1. Ga₂Al₂As₃Sb in Pmm2, tellurium-for-antimony substitution, on 1 of 4 sublattice sites: PET-OMat-S (machine-learned potential) substitutional energy -0.29 eV
2. Ta₂Hf₂CN₃ in P-6m2, molybdenum-for-hafnium substitution, on 1 of 8 sublattice sites: DFT-r2SCAN substitutional energy 2.67 eV
3. ordered W₀.₂₅Mo₀.₇₅Se₂ in P-6m2, scandium-for-molybdenum substitution (site 2 of 2), on 1 of 9 sublattice sites: SevenNet-0+D3(BJ) (machine-learned potential) substitutional energy -0.84 eV
4. Ga₃Al₂P₃As₂ in Cm, silicon-for-arsenic substitution (next to 3 Al and 1 Ga), on 1 of 6 sublattice sites: RPBE+D3 (remark: doubtful: it includes the strain energy of another functional's geometry) substitutional energy 2.00 eV
5. ordered Ga₀.₅Al₀.₅Sb in R3m, zinc-for-gallium substitution, on 1 of 7 sublattice sites: PET-OMat-S (machine-learned potential) substitutional energy 0.28 eV
6. NbMoS₄ in P-6m2, antimony-for-molybdenum substitution, on 1 of 4 sublattice sites: PBE+D3(BJ) substitutional energy 4.55 eV
7. Mg₂Pd₃O₈ in P6₃mc, iridium-for-palladium substitution, on 1 of 6 sublattice sites: DFT-r2SCAN (remark: doubtful: it includes the strain energy of another functional's geometry) substitutional energy -1.07 eV
8. ordered Si₀.₅Ge₀.₅ in P3m1, arsenic-for-germanium substitution (site 3 of 6), on 1 of 18 sublattice sites: DFT-r2SCAN (remark: doubtful: it includes the strain energy of another functional's geometry) substitutional energy 0.63 eV
9. In2ScGaO6 in R3, Hg substituting for In (site 2 of 2), 1 in 8: DFT-PBEsol substitutional energy 4.52 eV
10. Co₃NiSi₈ in Pmmm, gallium-for-silicon substitution (next to 4 Co), on 1 of 16 sublattice sites: PET-OMat-S (machine-learned potential) substitutional energy 0.56 eV
11. ordered SnS₁.₅Se₀.₅ in Imm2, iodine-for-selenium substitution, on 1 of 4 sublattice sites: DFT-PBE substitutional energy 0.18 eV
12. ScGe₂SbTe₅ in P3m1, bismuth-for-germanium substitution (site 2 of 2), on 1 of 8 sublattice sites: rev-vdW-DF2 substitutional energy 0.51 eV
13. ordered Ta₀.₅Nb₀.₅N in Imm2, zirconium-for-tantalum substitution, on 1 of 9 sublattice sites: DFT-PBEsol (remark: doubtful: it includes the strain energy of another functional's geometry) substitutional energy -0.22 eV
14. perovskite potassium nickel trifluoride in Pm-3m, barium-for-potassium substitution, on 1 of 6 sublattice sites: DFT-PBEsol substitutional energy -2.18 eV
15. potassium tetrafluoronickelate(II) (K₂NiF₄) in I4/mmm, chromium-for-nickel substitution, on 1 of 4 sublattice sites: DFT-r2SCAN (remark: doubtful: it includes the strain energy of another functional's geometry) substitutional energy -1.01 eV
16. Mo4Se4TeS3 in Cm, Br substituting for Se (site 1 of 4), 1 in 8: r²SCAN+rVV10 (remark: doubtful: it includes the strain energy of another functional's geometry) substitutional energy 1.06 eV
17. Ta₅NbN₆ in Cm, ruthenium-for-tantalum substitution (site 4 of 4), on 1 of 10 sublattice sites: r²SCAN+rVV10 substitutional energy 4.62 eV
18. LiTiO₂ in P4/mmm, hydrogen-for-oxygen substitution (next to 4 Li and 2 Ti), on 1 of 16 sublattice sites: SevenNet-l3i5 (machine-learned potential) substitutional energy 4.89 eV
19. MoSTe in P-3m1, As substituting for S, 1 in 8: MACE-MPA-0+D3(BJ) (machine-learned potential) substitutional energy 1.30 eV
20. WTaSe₂Te₂ in P3m1, antimony-for-selenium substitution (next to 3 W), on 1 of 8 sublattice sites: optB88-vdW substitutional energy 1.82 eV
21. ordered Ga₀.₂₅Al₀.₇₅N in P-43m, carbon-for-nitrogen substitution, on 1 of 16 sublattice sites: DFT-PBE (remark: doubtful: it includes the strain energy of another functional's geometry) substitutional energy 4.55 eV
22. copper indium sulfide (CuInS₂) in P6₃/mmc, nickel-for-copper substitution, on 1 of 8 sublattice sites: DFT-PBE substitutional energy 1.05 eV
23. GaAlNP in R3m, germanium-for-aluminum substitution, on 1 of 7 sublattice sites: DFT-r2SCAN substitutional energy 1.51 eV
24. SiPCl in P1, selenium-for-chlorine substitution, on 1 of 10 sublattice sites: MACE-MPA-0 (machine-learned potential) (remark: doubtful: it includes the strain energy of another functional's geometry) substitutional energy 0.73 eV
25. CoNi₃Si₈ in Pmmm, iron-for-nickel substitution (site 2 of 2), on 1 of 6 sublattice sites: DFT (LDA) substitutional energy -0.55 eV
26. ordered In₀.₅Ga₀.₅As in P3m1, germanium-for-gallium substitution, -1.5% (0001) epitaxial strain, dopant fraction 1/9: rev-vdW-DF2 (remark: doubtful: it includes the strain energy of another functional's geometry) substitutional energy 1.04 eV
27. Li₂Fe₂CS in P4mm, arsenic-for-carbon substitution, on 1 of 4 sublattice sites: DFT-PBE (remark: doubtful: it includes the strain energy of another functional's geometry) substitutional energy -1.37 eV
28. Al₃BSb₂As₂ in Pmm2, germanium-for-boron substitution, on 1 of 4 sublattice sites: DFT (LDA) (remark: doubtful: it includes the strain energy of another functional's geometry) substitutional energy -1.34 eV
29. CeB6 in Pm-3m, Nd substituting for Ce, 1 in 4: DFT-PBE substitutional energy 0.00 eV
30. α-silicon nitride in P31c, oxygen-for-nitrogen substitution (site 4 of 4), on 1 of 16 sublattice sites: DFT-r2SCAN (remark: doubtful: it includes the strain energy of another functional's geometry) substitutional energy 1.74 eV
31. HfZrSi₂O₈ in I-4m2, boron-for-silicon substitution (site 1 of 2), on 1 of 6 sublattice sites: DFT-PBE (remark: doubtful: it includes the strain energy of another functional's geometry) substitutional energy 3.71 eV
32. GeSi9 in Cm, P substituting for Si (site 6 of 9), 1 in 27: PET-OMAD-S (machine-learned potential) substitutional energy 0.12 eV